## monoclinic AlGaSe3 (Cm)
PBE+D3(BJ) results
remark: doubtful: it includes the strain energy of another functional's geometry
E_f: -0.63 eV atom⁻¹

## SnMgS2, ultrathin sheet, uniaxially strained by +2% along a shortest lattice vector
PBE+rVV10L results
calculated band-gap energy: 1.50 eV